We ran rev-vdW-DF2 on the band of the symmetric C-H stretch of CH3 bonded to Si (3 modes per cell) at the reacting site after the step C-H* + SiMe3(NMe2) → C-SiMe3* + HNMe2 on diamond (111) slab with every top-layer C capped by a single H (0.9 nm² supercell) (remark: not checked against measurements; the product may have lower forms) and found that its infrared intensity I_⊥ (per cell, field perpendicular to the surface plane) is 16 km/mol.

We ran r²SCAN+rVV10 on pseudomorphic W on Ir(111) (1 monolayer) and found that its vacuum level relative to the Fermi level is 5.67 eV, its minimum first-layer–substrate Ir distance is 2.66 angstrom, its q_Bader per atom (first layer) is 0.37 e, its magnitude of the Hirshfeld spin population N↑ − N↓ per atom in the top layer is 0.00 μB and its surface-layer d-band centre with respect to the Fermi level is 0.03 eV.

When a P atom (bonded to 2 Ni and 2 Al of the surface) of reacted PCl3 (split into P (on Al and Ni) and 3 × Cl (on Al and Ni)) on clean (110)-oriented NiAl surface (areal coverage of 1.08 per square nanometer) is calculated with r²SCAN on r²SCAN+rVV10 geometries (remark: other products may be lower), the ground-state q_Bader(P) is -0.98 e, the atoms-in-molecules (AIM) charge on P with the core vacancy present and its charge counted is -1.06 e and the Bader electrons gained by the adsorbate upon core-hole creation (overestimates the charge transfer) is 1.09.

We ran ωB97M-V/C-PCM//B3LYP-D4 on the hydrolysis of the Si–H bond of SiH3-H in water (neat H₂O, direct path not via an adduct, 3 added explicit H₂O) (remark: this method missed its lab check) and found that its free energy of the pre-reaction complex with respect to the isolated reactants at 25 °C is 22.1 kJ/mol, its Gibbs free energy of activation for Si–O bond formation, Si–H bond cleavage and 4 H transfers at 25 °C relative to the separated reactants is 137.9 kJ/mol and its free energy of the product complex with respect to the isolated reactants at 25 °C is -45.8 kJ/mol.

We ran ωB97M-V//ωB97X-D3(BJ) on gaseous GeCl(OEt) (name: chloro(ethoxo)germanium) and found that its energy change of the cation on relaxation from the neutral geometry is -0.65 eV and its ΔE_relax (anion, neutral geometry → anion geometry) is -0.32 eV.

When bismuth replacing germanium at the intrinsic stacking fault on the (111) plane in Ge (space group Fd-3m) (charge state 0, with its electron or hole retained, as under heavy doping) is calculated with PBEsol on rescaled r²SCAN geometries (VASP) (remark: not checked against measurements), the ΔE_seg (site adjacent to the fault plane, nearest position, negative = segregation favored) is -0.077 eV.

We ran optB88-vdW//rev-vdW-DF2 on the reaction Al(N(CH3)2)3* + ScCp2Cl* → Al(N(CH3)2)3Cl* + ScCp2* on Al/Sc-terminated Al3Sc(111) (remark: the same calculation in rev-vdW-DF2 missed its lab check) and found that its activation energy relative to the separately adsorbed reactants is 1.30 eV.

When an unsupported 10-cation-layer ZrO2 (011) slab cleaved from the monoclinic P21/c phase (clean slab) is calculated with r²SCAN on r²SCAN+rVV10 geometries (remark: not checked against measurements), the E_surf (mean of both faces) is 1.59 J m-2, the total energy relative to the bulk m-phase (P21/c) is 376.3 meV per cation and the abs. face-to-face vacuum-level offset is 0.00 eV.

When an inhibitor layer of 1,2,4-triazole (bound by triazole → C2H2N3* + ½ H2) on clean Cu(111) (1.48 nm² surface unit cell) is calculated with r²SCAN+rVV10 (remark: this method missed its lab check on layers' densities and losses), the reaction energy per added molecule from 4 to 4.7 per nm² is -0.94 eV, the reaction energy per added molecule from 4.7 to 5.4 per nm² is -0.59 eV and the reaction energy per added molecule from 5.4 to 6.1 per nm² is -0.04 eV.

We ran RPBE//rev-vdW-DF2 on SiH2Br adsorbed on the Si-terminated (112) surface of tetragonal MoSi2 (remark: the same calculation in rev-vdW-DF2 missed its lab check; some starts fell apart, so it may be short-lived) and found that its formation energy referenced to gas-phase SiH4, HBr and H2 is -1.17 eV.

When an O atom (neighbours Ga at 1.91 Å (which has 4 O), Zn at 1.96 Å (3 O), Zn at 2.07 Å (4 O), Zn at 2.14 Å (4 O); 3.06 Å from the defect) at an O vacancy holding one H (charge -1; as H on metal; the missing O was bonded to 1 Ga and 3 Zn; nearest metals Ga at 1.5 Å, Zn at 1.7 Å, Zn at 1.8 Å, Zn at 2.0 Å and Ga at 3.3 Å) in amorphous GaZnO_x (Ga/Zn = 1/1) is calculated with HSE06 on r²SCAN geometries (remark: such values missed their lab check; a learned potential made the glass; metals trap two of the electrons, and in HSE06 such forms are almost never as stable as charge +1), the ¹⁷O quadrupole coupling C_Q (eQV_zz/h) is 1.81 MHz and the EFG asymmetry parameter η is 0.36.

We ran r²SCAN+rVV10 on Si2H6 adsorbed on dried amorphous SiO2, with strained, exposed Si and 1.4 free OH per nm² (coverage 0.69 per nm², intact) (remark: one small patch, and a learned potential made the glass; the surface is metastable, as it has a lower form; at best metastable, as a reacted form is lower in r2SCAN+rVV10) and found that its adsorption-induced deformation energy of the surface is 0.01 eV, its adsorbate deformation energy is 0.01 eV, its adsorbate-surface interaction energy relative to the deformed fragments is -0.52 eV and its adsorption energy contribution from nonlocal vdW correlation is -0.31 eV.

When the gas-phase dissociative electron attachment e⁻ + RuClBr2 → RuClBr⁻ + Br is calculated with B2GP-PLYP-D3(BJ)//ωB97X-D3(BJ) (remark: not checked against measurements), the thermochemical onset at 0 K is -0.69 eV.

We ran DFT (PBEsol) on polar o-Hf0.5Zr0.5O2 with 6.25% of the cations replaced by Al and 1.56% of the O sites left vacant as compensation ((111) thin film, in-plane biaxial strain +1%, one Hf15Zr15Al2O63 quasirandom supercell, homogeneous ferroelectric switching along the polar/spacer layer-exchange path) (remark: not checked against measurements) and found that its energy difference between the reversed and initial states at fixed dopant positions is 25.1 meV per formula unit and its P_sp (half the switching charge along c) is 42.2 μC/cm².

We ran r²SCAN+rVV10 with PBEsol's Born charges and ε∞ on perovskite-phase SrTiO3 with Ca occupying 1 of the Sr sites in 8 formula units (stress-free, space group P1, pseudocubic axes a ≤ b ≤ c, single domain at 0 K and fixed strain) (remark: this method missed its lab check; a very soft mode makes the permittivity uncertain along one axis; functionals disagree on whether it's polar; the cell is polar, so this may be a frozen ferroelectric's response; omits the quantum motion that keeps real SrTiO3 non-polar) and found that its average static dielectric constant is 560, its static relative permittivity along the a axis is 408, its static dielectric constant along b is 381 and its total (ionic + electronic) dielectric constant in the c direction is 900.

When tricarbonyl(trimethylenemethane)ruthenium adsorbed on β-phase Si3N4(0001) covered by 6.0 OH and 6.0 NH per nm² (1.50 nm² surface unit cell) is calculated with transition-state theory on HSE06-D3(BJ)//r²SCAN+rVV10 (remark: not checked against measurements; the slab has a lower form), the k_B T² d ln k_des/dT for molecular desorption at 250 °C is 0.52 eV, the log10 of the molecular desorption rate constant in s⁻¹ at 150 °C is 11.0, the log10 of the molecular desorption rate constant in s⁻¹ at 250 °C is 12.2 and the log10 of the molecular desorption rate constant in s⁻¹ at 350 °C is 13.0.

When a peroxide defect formed by hole self-trapping (charge state +2) in a-InGaZnO4 (within a few angstroms of one oxygen site at the valence band top, originally bonded to zinc at 1.91 Å and indium at 2.04 and 2.10 Å, Fermi level at the conduction band bottom, relative to the film without the defect) is calculated with HISS (remark: a learned potential made the glass; not checked against measurements, and a related check on crystals missed; one site in one model), the formation energy in charge state +2 is 4.08 eV.

We ran r²SCAN on HSE06 geometries on Au on Si's site next to B on Si's site in diamond cubic Si (space group Fd-3m) (charge +1, spin 1/2, about C3v symmetry, nucleus: Si with 4 Si at 2.35 to 2.38 Å, 7.92 Å from the atom with the most spin, mean of 3 alike) (remark: sensitive to the k-mesh; rough, as it's sensitive to the k-mesh; the isotropic part lacks core polarization) and found that its isotropic hyperfine constant a(²⁹Si) is -4.75 MHz and its b(²⁹Si) (A∥ = a + 2b) is -1.29 MHz.

We ran r²SCAN ΔSCF on the C–H complex (C_O–H_i) in β-Ga2O3 (space group C2/m) (charge +3, on the O site with 3 Ga at 1.84 to 1.94 Å, atom: O with 1 C at 1.46 Å and 2 Ga at 1.93 to 2.14 Å, 1.5 Å from the defect) (remark: such values missed their lab check) and found that its O 1s binding energy shift with respect to the corresponding site in the pristine bulk is 2.45 eV, its ΔE_B(O 1s) relative to the perfect-crystal O site average is 2.23 eV, its initial-state O 1s binding-energy shift with respect to the corresponding site in the pristine crystal is 2.40 eV and its final-state contribution to the O 1s core-level shift relative to the same site in the perfect crystal is 0.05 eV.

When the reaction O-[C3H7Cl2Si]* + HfCp(NMe2)3 → O-Hf(C5H5)(NMe2)2* + [C3H7Cl2Si]NMe2 (HfCp(NMe2)3 = (cyclopentadienyl)tris(dimethylamido)hafnium) at a full inhibitor layer of trichloro(propyl)silane (bound by Si(nPr)Cl3 + H* → SiC3H7Cl2* + HCl; 2.5 per nm²) on amorphous HfO2 with 6.7×10¹⁴ OH/cm² (A = 1.19 nm², P = 10 Pa) is calculated with transition-state theory on rev-vdW-DF2//r²SCAN+rVV10 (remark: not checked against measurements; from a constrained structure, not a true saddle; one patch of a glass that a learned potential made; with estimated vibrations), the log10 of the rate constant from the adsorbed state in s⁻¹ at 250 °C is -27.2.

We ran ωB97M-V//r²SCAN+rVV10 on the reaction NH3(g) → NH2* + H* (dissociative adsorption; NH2 goes to the Ga atom and H to the N atom) at two bonded surface atoms (bare Ga and bare N) on clean GaN(10-10) under +3.0% biaxial strain (surface cell area 1.40 nm²) (remark: r2SCAN+rVV10 missed its lab check on barriers) and found that its ΔE‡ (from the adsorbed state) is 0.85 eV, its transition state energy with respect to the isolated reactants is -0.67 eV and its ΔE‡_rev is 1.31 eV.

When one Zn atom on a freestanding ML h-BN membrane with a tetra-vacancy (B site and its three nearest-neighbour sites empty) (adsorption minimum, periodically repeated 68-atom sheet) is calculated with HSE06+rVV10 on r²SCAN+rVV10 geometries, the highest occupied molecular orbital (HOMO) energy with respect to the vacuum on the atom's side of the sheet is -5.64 eV and the absolute LUMO level on the vacuum scale, atom side is -2.17 eV.

We ran r²SCAN+rVV10 on a bilayer of α-In2Se3-type In2S3 (fourfold side down) on α-In2Se3-type In2S3 (fourfold side up) with its upper layer shifted 5/12 of the cell's long diagonal from AcBbA AcCbA stacking (sites lettered from the bottom, anions in capitals, AcBbA BaAcB is at 1/3) (remark: not checked against measurements; a layer's own planes slip at some shifts, so it may keep its form only by symmetry) and found that its energy relative to AcBbA BaAcB stacking is 10.00 meV per unit cell and its distance from the top atomic plane of the lower layer to the bottom atomic plane of the upper layer is 3.101 angstrom.

When the fourth transition state in the aqueous cleavage of the Si-O bond of SiF3-OGe(OH)3 (a cluster model of SiGe's oxide) by acid hydrolysis with H3O⁺ (3 further explicit waters, etchant at 1 mol/L, associative path; at this point: Si-O breaks) is calculated with ωB97M-V/SMD//B3LYP-D4, the bond order (Wiberg) of the Si–O linkage to the departing fragment is 0.24, the IAO charge on the central Si atom is 2.06 e and the partial charge on the leaving oxygen from intrinsic atomic orbital analysis is -0.81 e.